When the gas-phase dissociative electron attachment e⁻ + GaH2(NHtBu) → GaH(NHtBu) + H⁻ is calculated with PBE0-D3(BJ)//ωB97X-D3(BJ) (remark: not checked against measurements), the E<sub>th</sub> (thermochemical, 0 K) is 2.73 eV.